Calculated properties

When a Ga atom (bonded to 4 O; to 5 O without the defect; 2.88 Å from the defect) at an O vacancy (charge +2; the missing O was bonded to 1 In, 2 Ga and 1 Zn; nearest metals In at 2.3 Å, Zn at 2.3 Å, Ga at 2.4 Å, Ga at 2.7 Å and Ga at 2.9 Å) in amorphous-phase InGaZnO4 is calculated with LAK on r2SCAN geometries (remark: such values missed their lab check; a learned potential made the glass; includes a lasting rearrangement of the glass), the C_Q(⁷¹Ga) is 29.5 MHz.